Computed values

Crystal; Symmetry; System; Theory; Remark; Result
reaction H2O* → OH* + H* on Si-terminated IrSi(011) (axes b < a < c) precovered with 5.1 OH per nm²; -; periodic surface cell of 1.57 square nanometres; optB88-vdW//rev-vdW-DF2; "not checked against measurements; the layer rearranges into a higher form than its reference, and a lower one may exist"; reaction energy E_rxn, non-interacting separate adsorbates 0.09 eV
As₂Se₃ in non-crystalline form; -; reaction As-Se + HF → As-F + H-Se of one molecule with one As-Se bond, at the transition state of one 2.43-Å bond, selected as giving a low product energy, whose attacked As carries 3 Se and whose leaving Se carries 2 As set at 88° to the bond; r2SCAN+rVV10; "a learned potential made the glass; other bonds change too; the highest of 3 saddles"; "imaginary frequency (rest of the glass fixed) 305 cm^-1; distance of the departing selenium atom from the attacked arsenic atom 2.65 Å; separation between the As under attack and the incoming molecule's F 3.31 Å; distance d(F–H) between the molecule's F and the H being transferred 1.63 Å; r(leaving Se···transferred H) 1.52 Å"
reaction TiCp2* → Ti(cyclo[CCHCHCHCH])(Cp)* + H* on Si-terminated TiSi(210) (axes b < c < a); -; -; harmonic transition-state theory on optB88-vdW//rev-vdW-DF2; "the same calculation in rev-vdW-DF2 missed its lab check on barriers; an adsorbate's ring lies on the surface, and has nearly left its metal"; log10 of the reverse reaction rate per site in s⁻¹ at unit coverages and 300 °C 6.5
alpha-Al₂O₃; No. 167; yttrium–magnesium complex (Y(Al)–Mg(Al)), charge 0, spin 1/2, about C1 symmetry, nucleus: O with 3 Al at 1.87 to 1.97 Å and 1 Mg at 2.30 Å, with the most spin; r2SCAN on HSE06 geometries; in a test radical the isotropic part was over 25% off the all-electron value; "¹⁷O Fermi contact term -77.4 MHz; ¹⁷O anisotropic HFCC A_aniso (A∥ = A_iso + 2A_aniso) -86.6 MHz"
clean low-quartz SiO₂(0001) terminated by siloxane bridges; -; "band of the rock of CH3 bonded to C (mixed with the rock of CH2 bonded to C and N; the lower in wavenumber of 2 such; 2 modes per cell) at the reacting site after the step Hf(NEtMe)4 → Hf(NEtMe)3* + NEtMe*, slab model with a cell area of 1.4 nm²"; r2SCAN+rVV10; "such values missed their lab check in r2SCAN+rVV10; the product may have lower forms"; "harmonic frequency ω of the band's lowest-frequency mode 794 cm^-1; highest harmonic frequency in the band 800 cm^-1"
fluorinated wurtzite ZnO(0001), with 5.6 bridging F per nm²; -; "Si atom (in C3H9Si; bonded to 3 C, and to F of the surface) of reacted SiMe3Cl (split into C3H9FSi (with F from the slab, with no bond to the surface) and Cl (on Zn)), coverage 0.92 per nm²"; PBEsol ΔSCF on r2SCAN+rVV10 geometries; "not checked against measurements; the slab has an unscreened polarization field; other products may be lower"; Si 2p3/2 binding energy shift relative to Si bonded to 3 C and one Cl in gas-phase SiMe3Cl 0.06 eV
interstitial O near the interface of amorphous HfO2 on amorphous InGa3Zn2O8; -; 0.0 Å into the amorphous HfO2 from interface 2, bonded to 2 O at charge +2, bonded to 2 Hf + 1 In + 1 Zn at charge -2; HISS; "one site in one model; shallow levels aren't counted; includes a wider rearrangement of the stack; the defect moves or rebonds away from this site; its depth differs with its charge"; "equilibrium charge state for EF = E_VBM of a-InGa₃Zn₂O₈ 2 e; q at EF = E_CBM of amorphous InGa₃Zn₂O₈ -2 e"
HBr adsorbed on Si-terminated HfSi(210) (axes b < c < a); -; -; detailed balance with unit sticking on optB88-vdW//rev-vdW-DF2; the same calculation in rev-vdW-DF2 missed its lab check on binding energies; "common logarithm of the desorption rate coefficient k_des in s⁻¹ at 200 °C 8.6; common logarithm of the desorption rate coefficient k_des in s⁻¹ at 300 °C 9.6; common logarithm of the desorption rate coefficient k_des in s⁻¹ at 400 °C 10.3"
an O vacancy near the interface of SiO2 on Si(111); -; 3.3 Å into the amorphous SiO2 from interface 1, at a site bonded to 2 Si; HISS; "one site in one model; shallow levels aren't counted"; most stable charge state over the full Si bandgap 0.00 e
amorphous InGaZnO4 with 6.9 OH per nm²; -; "C atom (in C4H12N2Sn; bonded to 3 H and N; one of 4 alike) of the adsorbed product of the step O-H* + O-Sn(NMe2)3* → (O)2Sn(NMe2)2* + HNMe2 (earlier: Sn(NMe2)4 binds at O-H and loses NMe2 as HNMe2), coverage 0.86 per nm²"; r2SCAN+rVV10; "one small patch, and a learned potential made the glass; the surface is metastable, as it has a lower form; the product may have lower forms"; "distance from C to its nearest bonded H neighbour 1.09 Å; longest C-H bond distance 1.10 Å; d_C-N 1.45 Å; height h above the top non-H atom of the adsorbate-free slab 2.7 Å"
a (111) superlattice of perovskite BaTiO3 and BaSnO3; -; 2 and 2 cation planes in turn, stress-free; r2SCAN+rVV10; not checked against measurements; total energy minus the combined energy of 0.5 BaTiO₃ and 0.5 BaSnO₃, each in the perovskite structure 9.3 meV per formula unit
rutile TiO₂/GeO₂ (101) superlattice; -; alternating blocks of 1 and 3 cation layers, unstressed cell, P21/c, crystallographic axes of ideal rutile; DFT-PBEsol; not checked against measurements; "a 4.457 Å; unit cell parameter b 4.458 Å; unit cell parameter c 2.915 Å; formula-unit volume 28.96 Å^3; maximum deviation from 90° of the angles between lattice vectors 0.2 °"
CH_ad on the NiSi(111) facet terminated by both Ni and Si and already bearing O adatoms at an areal density of 13.0 nm⁻²; -; periodic surface cell of 1.16 square nanometres; rev-vdW-DF2; "the surface itself rearranges; the layer rearranges into a lower form than its reference; the layer has a lower arrangement that the search missed; may include a further rebuilding of the surface"; "nearest-neighbour C_ads–Si_surf distance 1.80 Å; nearest-neighbour C_ads–Ni_surf distance 2.01 Å; internal C-H bond length of the adsorbate 1.10 Å"
Ge-Ge bond-breaking step in germanium etching by aqueous F⁻ (cluster model GeH₂(GeH₃)-GeH₃); -; extra explicit H2O: 4, etchant: 1 mol/L, pathway: direct, no adduct; LC-ωPBE-D3(BJ)/SMD//B3LYP-D4; "this method missed its lab check; the change with temperature is unreliable; ωB97M-V's barriers for Ge and SiGe are far above those from measured etch rates"; log₁₀(k_TST/s⁻¹) per bond (80 °C, [etchant] = 1 M) -13.2
MoS₂ 6-layer with stacking sequence AbA/BcB/CaC/BcB/CaC/AbA; -; stacking listed bottom to top, anions in uppercase; HSE06 on r2SCAN+rVV10 geometries; not checked against measurements; "fraction of the CBM probability density in layer 5 from the bottom 0.00 %; fraction of the CBM probability density in layer 6 from the bottom 0.00 %"
diamond cubic Si; No. 227; lithium–gold complex (Liᵢ–Au(Si)), net charge -2 e; DFT-r2SCAN; "such values missed their lab check; one k-point can split like atoms by about 0.3 eV; the frozen core may make Si's shifts 10 to 20% too large"; "Si 2p binding-energy shift from the defect-free crystal in the initial-state approximation (average of 3 atoms 2.2 Å from the defect center) -1.06 eV; Si 2p binding-energy shift from the defect-free crystal in the initial-state approximation (average of 3 atoms 3.1 Å from the defect center) -0.48 eV; initial-state Si 2p core-level binding energy shift relative to the pristine crystal for an atom 3.5 Å from the defect center -1.26 eV; Si 2p binding-energy shift from the defect-free crystal in the initial-state approximation (average of 3 atoms 3.6 Å from the defect center) -0.32 eV; Si 2p binding-energy shift from the defect-free crystal in the initial-state approximation (average of 2 atoms 4.0 Å from the defect center) -0.66 eV; Si 2p binding-energy shift from the defect-free crystal in the initial-state approximation (average of 3 atoms 4.8 Å from the defect center) -0.73 eV"
Ag at the Mo(110)/TaN(0001) coincidence interface with Ta-terminated WC-type TaN; -; Γ = 1/1.05 atoms/nm², 15:14 interface supercell, twisted by 0.4°, TaN lattice strained 1.4% and -0.7%; DFT-PBEsol; "the same calculation in r2SCAN missed its lab check; an idealized interface, with no sites tried inside the TaN"; free-surface minus interface segregation energy per solute atom (Rice-Wang, negative = embrittling), with the solute on the TaN fracture surface -1.60 eV
outward hopping of H at the Si termination of Mo₃Si(110); -; 10.3 hydrogen adatoms per square nanometer (7 per cell), all left on the surface but the most weakly bound, which reaches its best buried site no deeper than 2.15 Å from its best site 2.15 to 4.3 Å down; rev-vdW-DF2; not checked against measurements; "overall ΔE‡ (no ZPE correction) 0.33 eV; zero-point vibrational energy (ZPVE) correction to the barrier height -0.06 eV; attempt frequency at 300 °C 1.1e+13 s⁻¹"
MgF₂(s); P42/mnm; etch reaction MgF2(s) + 2 H(Me2amd)(g) → Mg(Me2amd)2(g) + 2 HF(g) (Me2amd = N,N'-dimethylacetamidinate); rev-vdW-DF2//r2SCAN+rVV10; only r2SCAN+rVV10 has a lab check's verdict; overall reaction energy per removed atom 4.10 eV
amorphous In-Ga-Zn-O (In:Ga:Zn = 10:1:1); -; "O atom (bonded to 2 In and 1 Ga; 2.76 Å from the defect) at an O vacancy (charge +2; the missing O was bonded to 4 In; nearest metals In at 2.1 Å, In at 2.4 Å, In at 2.4 Å, In at 2.7 Å and In at 3.6 Å)"; DFT-r2SCAN; "such values missed their lab check; a learned potential made the glass"; "¹⁷O NMR quadrupolar coupling parameter C_Q 3.08 MHz; η (EFG) 0.83"
HfO₂:(Ca,Ta) in the polar Pca2₁ phase, on 6.25% and 12.5% of cation sites respectively; -; zero stress, one Hf₂₆Ta₄Ca₂O₆₄ special quasirandom structure (SQS); r2SCAN+rVV10; not checked against measurements; "lattice constant a 5.237 Å; b-axis lattice parameter 5.015 Å; c lattice parameter 5.052 Å"
reaction Al(N(CH3)2)(dmap)* → Al(dmap)* + N(CH3)2* on Al/Cu-terminated η2-CuAl(001) (axes b < c < a); -; dmap: 1-dimethylamino-2-propoxide; rev-vdW-DF2; this method puts whole depositions too far uphill; reaction energy E_rxn, non-interacting separate adsorbates 0.36 eV
Si₀.₅Ge₀.₅(100) with OH bonded to each dimer's Si and H bonded to its Ge, alternating from side to side along the dimer row; -; band of the skeletal bend at Mo bonded to Cl and three O (one mode per cell) at the reacting site after the step O-H* + MoO2Cl2 → O-MoO2Cl* + HCl, slab model with a cell area of 1.2 nm²; r2SCAN+rVV10; "one random arrangement of the alloy; the product may have lower forms"; contribution of the assigned motion to the band 75 %
amorphous In-Ga-Zn oxide (In:Ga:Zn = 2:3:1); -; "O atom (bonded to 1 In and 2 Ga; to 1 In and 3 Ga without the defect; 2.76 Å from the defect) at interstitial H (charge +1; as a hydroxyl; nearest metals Ga at 2.3 Å, Ga at 2.5 Å, Ga at 2.5 Å, Ga at 2.9 Å and Zn at 3.0 Å)"; DFT-r2SCAN; "not checked against measurements; a learned potential made the glass; includes a lasting rearrangement of the glass; without the cell's charged background, about 0.2 eV higher per unit of positive charge; with the core hole its sign may differ"; "O 1s binding energy shift without final-state effects, relative to the O average in the defect-free film 0.24 eV; initial-state O 1s core-level binding energy shift relative to the same atom in the defect-free structure -0.40 eV"
gas-phase CrO₂Cl₂ + HN(CH₃)₂ ⟶ CrO₂(N(CH₃)₂)Cl + HCl; -; -; ωB97M-V//ωB97X-D3(BJ); -; "transmission coefficient κ (Eckart tunneling, highest TS, 100 °C) 1.2; transmission coefficient κ (Eckart tunneling, highest TS, 200 °C) 1.1; transmission coefficient κ (Eckart tunneling, highest TS, 300 °C) 1.1; transmission coefficient κ (Eckart tunneling, highest TS, 400 °C) 1.1"
reaction NiCp(NO)(g) + 5 H2O(g) → Ni(s) + 5 CO(g) + 15/2 H2(g) + NO(g); -; -; CCSD(T) with measured sublimation enthalpies; -; reaction enthalpy ΔH at T = 298 K 6.20 eV
Ta3N5; Cmcm; Ag on Ta's site, on the 8f site with 6 N neighbours at a mean 2.09 Å; DFT-r2SCAN; -; "Q_Bader(Ag), q = +4 0.95 e; Q_Bader(Ag), q = +2 0.54 e; Q_Bader(Ag), q = -3 0.79 e; Q_Bader(Ag), q = -4 0.57 e"
borosilicate glass (4 B : 15 Si) with a single Ni interstitial; -; charge state q = +2, lowest-energy site per supercell, averaged over supercells; DFT-r2SCAN; the glass is a bond-switching model; "Bader charge of Ni 1.36 e; total magnetisation 2 μ_B"
gaseous Si(OH)2; -; name: dihydroxosilicon; binary-encounter-Bethe (BEB) theory on G0W0 levels//ωB97X-D3(BJ); not checked against measurements; "total electron-impact ionization cross section at 10 eV 0.0361 Å²; total electron-impact ionization cross section at 12 eV 0.359 Å²; total electron-impact ionization cross section at 15 eV 1.07 Å²; total electron-impact ionization cross section at 20 eV 2.54 Å²; total electron-impact ionization cross section at 30 eV 4.70 Å²; total electron-impact ionization cross section at 50 eV 6.56 Å²"
(1̄11)-oriented monoclinic HfO₂ with a hydroxylated surface holding 2.3 terminal OH, 2.3 bridged OH and 2.3 H₂O per square nanometre; -; "surface O atom (bonded to H and Hf, and to Ga of the adsorbate; accepting an H bond from O; 0.3 Å below the adsorbate-free surface's top heavy atom) beside the adsorbed product of the step O-H* + GaMe3 → O-GaMe2* + CH4, coverage 0.76 × 10¹⁴ cm⁻²"; r2SCAN on r2SCAN+rVV10 geometries; the product may have lower forms; "Bader charge on O in the ground state -1.31 e; Bader charge on core-ionised O, counting the hole's positive charge -0.93 e"
Mg-Sn co-doped wurtzite GaN with 16.7% Mg and 16.7% Sn on the cation sites; -; zero stress, one Ga₃₂Mg₈Sn₈N₄₈ special quasirandom structure (SQS); DFT-PBEsol; not checked against measurements; k_t² 3.3 %
single Ag adatom at a type-A step edge (square microfacet) of Os(0001); -; -; transition-state theory on r2SCAN+rVV10; this method missed its lab check on barriers; "hopping rate per path for step descent at 25 °C 4.6e+08 s⁻¹; hopping rate per path for step descent at 100 °C 2.3e+09 s⁻¹; hopping rate per path for step descent at 250 °C 1.4e+10 s⁻¹; hopping rate per path for step descent at 400 °C 3.8e+10 s⁻¹"